First-principles data

γ-molybdenum monocarbide
functional: PBEsol
mass density: 8.810 g/cc
average nearest-neighbour interatomic distance: 2.182 Å
a-axis length: 2.892 Å
c: 2.809 Å
mean distance between the molybdenum site and the 6 closest atoms: 2.182 Å
measured: density 8.65 g/cm³ (γ, hexagonal), a = 2.9, c = 2.81 Å (simple hexagonal)

AlMnRu<sub>2</sub> (space group I4/mmm)
functional: PBEsol
mass density: 9.181 g/cc
average nearest-neighbour interatomic distance: 2.555 Å
a-axis length: 4.175 Å
c: 5.896 Å
mean distance between the ruthenium site and the 8 closest atoms: 2.555 Å

neodymium manganite (space group Pm-3m)
functional: PBEsol
remark: not the ground state
mass density: 7.499 g/cc
average nearest-neighbour interatomic distance: 2.056 Å
a-axis length: 3.797 Å
mean distance between the manganese site and the 6 closest atoms: 1.898 Å

NbO<sub>6</sub>YZn<sub>2</sub> (space group Cc)
functional: r2SCAN
mass density: 5.221 g/cc
average nearest-neighbour interatomic distance: 1.958 Å
a-axis length: 11.58 Å
b: 7.887 Å
c: 6.130 Å
cell angle beta (conventional cell): 111.8 degrees

InO<sub>3</sub>Sc (space group P2/m)
functional: PBE
mass density: 5.647 g/cc
average nearest-neighbour interatomic distance: 2.108 Å
a-axis length: 5.842 Å
b: 3.456 Å
c: 6.054 Å
cell angle beta (conventional cell): 91.33 degrees

CSiSnZr (space group P3m1)
functional: PBE
mass density: 5.906 g/cc
average nearest-neighbour interatomic distance: 2.323 Å
a-axis length: 3.172 Å
c: 16.13 Å
mean first-shell distance ⟨R⟩ for the Zr site: 3.083 Å

bcc molybdenum
functional: PBEsol
mass density: 10.39 g/cc
average nearest-neighbour interatomic distance: 2.711 Å
a-axis length: 3.130 Å
mean distance between the molybdenum site and the 8 closest atoms: 2.711 Å
measured: density 10.2 g/cm³ (cubic), a = 3.14 Å (bcc, 298 K)

ordered Sn<sub>0.625</sub>Ge<sub>0.375</sub>O (space group P4mm), 33% unlike-species pairs, P4mm ordering
functional: rVV10
mass density: 5.621 g/cc
average nearest-neighbour interatomic distance: 2.191 Å
a-axis length: 3.806 Å
c: 19.15 Å

AuCuIn<sub>4</sub> (space group I422)
functional: PBE
mass density: 9.167 g/cc
average nearest-neighbour interatomic distance: 2.880 Å
a-axis length: 6.867 Å
c: 5.529 Å
mean distance between the gold site and the 10 closest atoms: 2.903 Å

Al<sub>2</sub>LaO<sub>6</sub>Y (space group P4/mmm)
functional: r2SCAN
mass density: 6.027 g/cc
average nearest-neighbour interatomic distance: 2.010 Å
a-axis length: 3.734 Å
c: 7.466 Å
mean distance between the aluminum site and the 6 closest atoms: 1.867 Å

Li2WO4 (space group Fd-3m), +1.2% biaxial strain in the (001) plane
functional: PBEsol
mass density: 5.720 g/cc
average nearest-neighbour interatomic distance: 1.882 Å
minimum first-shell coordination distance d<sub>min</sub> of O: 1.796 Å
largest O–ligand distance in the first coordination shell: 1.796 Å
strain perpendicular to the (001) plane: -1.188 %

Ge<sub>8</sub>Ti<sub>3</sub>W (space group Amm2)
functional: r2SCAN
mass density: 7.747 g/cc
average nearest-neighbour interatomic distance: 2.581 Å
a-axis length: 7.204 Å
b: 3.633 Å
c: 14.88 Å
mean distance between the germanium site and the 12 closest atoms: 2.920 Å

Al<sub>2</sub>C<sub>4</sub>Cr<sub>3</sub>Ti<sub>3</sub> (space group P3m1)
functional: PBE
mass density: 4.803 g/cc
average nearest-neighbour interatomic distance: 2.158 Å
a-axis length: 2.996 Å
c: 17.86 Å
mean first-shell distance ⟨R⟩ for the Cr site: 2.026 Å

BaO<sub>7</sub>Sn<sub>2</sub>Zr (space group Imma)
functional: PBEsol
mass density: 6.499 g/cc
average nearest-neighbour interatomic distance: 2.110 Å
a-axis length: 7.235 Å
b: 7.526 Å
c: 10.85 Å
mean distance between the tin site and the 6 closest atoms: 2.079 Å

AlNb<sub>6</sub>Pt (space group Pm-3)
functional: PBEsol
mass density: 9.579 g/cc
average nearest-neighbour interatomic distance: 2.621 Å
a-axis length: 5.131 Å
mean distance between the niobium site and the 14 closest atoms: 2.982 Å

TaVCN (space group P31m)
functional: PBEsol
mass density: 10.81 g/cc
average nearest-neighbour interatomic distance: 2.129 Å
a-axis length: 4.999 Å
c: 5.488 Å
mean distance between the vanadium site and the 6 closest atoms: 2.109 Å

HgTiO3 (space group Imma)
functional: PBEsol
mass density: 8.680 g/cc
average nearest-neighbour interatomic distance: 2.015 Å
a-axis length: 5.542 Å
b: 7.646 Å
c: 5.355 Å
mean distance between the mercury site and the 5 closest atoms: 2.371 Å

ordered Ta<sub>1.6</sub>Nb<sub>0.4</sub>Si (space group C2/m)
functional: PBEsol
mass density: 11.43 g/cc
average nearest-neighbour interatomic distance: 2.545 Å
a-axis length: 20.32 Å
b: 3.317 Å
c: 7.859 Å
cell angle beta (conventional cell): 103.5 degrees

B<sub>2</sub>N<sub>5</sub>Sc<sub>3</sub> (space group C2/m)
functional: PBE
mass density: 3.634 g/cc
average nearest-neighbour interatomic distance: 1.866 Å
a-axis length: 10.63 Å
b: 2.892 Å
c: 7.696 Å
cell angle beta (conventional cell): 119.0 degrees

Heusler-type trimanganese silicide
functional: PBEsol
remark: doubtful
mass density: 7.360 g/cc
average nearest-neighbour interatomic distance: 2.418 Å
a-axis length: 5.584 Å
mean distance between the silicon site and the 12 closest atoms: 2.542 Å
measured: density 6.6 g/cm³ (cubic), a = 5.72 Å (D0_3)

MgZn5Se6 (space group Pmm2)
functional: PBEsol
mass density: 4.963 g/cc
average nearest-neighbour interatomic distance: 2.451 Å
a-axis length: 4.019 Å
b: 12.09 Å
c: 5.683 Å
mean distance between the selenium site and the 4 closest atoms: 2.464 Å

KSrAl7Ge (space group P4mm)
functional: PBE
mass density: 2.866 g/cc
average nearest-neighbour interatomic distance: 2.805 Å
a-axis length: 4.473 Å
c: 11.25 Å
mean distance between the potassium site and the 16 closest atoms: 3.530 Å

tetragonal tungsten disilicide
functional: PBEsol
mass density: 9.944 g/cc
average nearest-neighbour interatomic distance: 2.594 Å
a-axis length: 3.202 Å
c: 7.816 Å
mean distance between the tungsten site and the 12 closest atoms: 2.708 Å
measured: density 9.857 g/cm³ (tetragonal), a = 3.212, c = 7.835 Å (MoSi2 type)

B<sub>2</sub>C<sub>2</sub>GaMg (space group Pmm2)
functional: PBEsol
mass density: 3.637 g/cc
average nearest-neighbour interatomic distance: 1.855 Å
a-axis length: 2.584 Å
b: 5.010 Å
c: 4.926 Å
mean distance between the gallium site and the 12 closest atoms: 2.745 Å